First-principles data

When OH adsorbed on bare Mo(110) (coverage 0.89 per nm², intact) is calculated with RPBE, the shortest O-Mo bond length between adsorbate and surface is 2.16 Å.